Computed values

Task: estimate the r2SCAN+rVV10 result for Li4YMgP3 (R3m, rhombohedral).
Answer: theoretical density 2.58 g/cm^3, decomposition energy (negative if stable) 24 meV/atom and E_coh 3.64 eV per atom

Task: estimate the r2SCAN+U result for Pb3Cu8ZnO8 (P2/c, monoclinic).
Answer: theoretical density 7.57 g/cm^3 and decomposition energy (negative if stable) 40 meV/atom

Q: What does r2SCAN+rVV10 give for PF3 (Pnma, orthorhombic)?
A: The theoretical density is 2.25 g/cm^3, the decomposition energy (negative if stable) is 42 meV/atom and the E_coh is 4.03 eV per atom.

Task: estimate the r2SCAN+rVV10 result for Mg3HgCd2Sb12 (C2, monoclinic).
Answer: theoretical density 5.82 g/cm^3, decomposition energy (negative if stable) 44 meV/atom and E_coh 2.47 eV per atom

Task: estimate the r2SCAN+rVV10 result for Mg6Be24Se25S5 (Pm, monoclinic).
Answer: theoretical density 3.99 g/cm^3, decomposition energy (negative if stable) 27 meV/atom and E_coh 4.19 eV per atom

Task: estimate the r2SCAN+rVV10 result for VSi2N4 (P63/mmc).
Answer: theoretical density 3.91 g/cm^3, decomposition energy (negative if stable) 93 meV/atom and E_coh 6.04 eV per atom

Q: What does r2SCAN+U give for Fe4B6O13 (I-42m, tetragonal)?
A: The theoretical density is 3.85 g/cm^3 and the decomposition energy (negative if stable) is -18 meV/atom.

Task: estimate the r2SCAN+rVV10 result for C4H11NBr2 (Pnma, orthorhombic).
Answer: theoretical density 2.05 g/cm^3, decomposition energy (negative if stable) 135 meV/atom and E_coh 3.77 eV per atom

Q: What does r²SCAN give for Rb6Cr7Te10 (Amm2, orthorhombic)?
A: The theoretical density is 4.38 g/cm^3 and the E_coh is 2.95 eV per atom.

Q: What does r²SCAN give for Sr4CdSi7 (Fmm2, orthorhombic)?
A: The theoretical density is 3.84 g/cm^3, the decomposition energy (negative if stable) is 32 meV/atom, the E_coh is 3.81 eV per atom and the density of states at the Fermi level is 0.35 per eV per atom.

Task: estimate the r²SCAN result for Y5TaMo2O16 (P2/c, monoclinic).
Answer: theoretical density 5.90 g/cm^3, decomposition energy (negative if stable) 32 meV/atom and E_coh 6.82 eV per atom

Q: What does r²SCAN give for Ta2WTc (Fm-3m, cubic)?
A: The theoretical density is 16.32 g/cm^3, the decomposition energy (negative if stable) is 40 meV/atom, the E_coh is 7.85 eV per atom and the density of states at the Fermi level is 0.49 per eV per atom.

Task: estimate the r²SCAN result for CaPtSi (P2_13, cubic).
Answer: theoretical density 6.85 g/cm^3, decomposition energy (negative if stable) -34 meV/atom, E_coh 5.22 eV per atom and density of states at the Fermi level 0.18 per eV per atom

Q: What does r²SCAN give for LiMoN2 (P6_3/mmc, hexagonal)?
A: The theoretical density is 5.72 g/cm^3, the decomposition energy (negative if stable) is 98 meV/atom, the E_coh is 4.84 eV per atom and the density of states at the Fermi level is 0.54 per eV per atom.

Q: What does r²SCAN give for Cs4Pt3S5 (R-3, rhombohedral)?
A: The theoretical density is 5.70 g/cm^3 and the E_coh is 3.87 eV per atom.

Q: What does r2SCAN+rVV10 give for Ba5PdHf4O14 (P4/m, tetragonal)?
A: The theoretical density is 8.12 g/cm^3, the decomposition energy (negative if stable) is -1 meV/atom and the E_coh is 6.84 eV per atom.